{"formula": "unrelaxed (coherent) Si0.75Ge0.25(001)-(2×1) layer with the in-plane lattice of Si, −1.0% strain, H-terminated surface", "case": "reaction Ge2H6(g) + H* → GeH3* + GeH4(g) (exchange with a surface group; the molecule's Ge atom gives one of its own H atoms to the leaving group, and takes the surface's) at a surface Si atom, 2.36 nm² supercell", "xc": "ωB97M-V//r2SCAN+rVV10", "remark": "not checked against measurements; one random arrangement of the alloy", "E_ads of the unreacted molecule (negative = bound) [eV]": -0.50, "net reaction energy including product desorption, from separated reactants to separated products [eV]": -0.16, "pre-desorption reaction energy, from separated reactants to adsorbed products [eV]": -0.37, "product desorption energy [eV]": 0.21}
{"formula": "α-cristobalite SiO2(101) with 4.9 single silanols per nm²", "case": "etch step (*O)2GeF2 + HF(g) → (*O)GeF3 + *OH (HF breaking the Ge-O back bond; once the site has reacted with 1 HF; Ge in place of the reacting Si atom), 1.63 nm² cell", "xc": "r2SCAN+rVV10", "remark": "not checked against measurements", "adsorption energy ΔE_ads of the unreacted species (more negative = more strongly bound) [eV]": -0.71, "reaction energy from separated reactants to product [eV]": -0.38}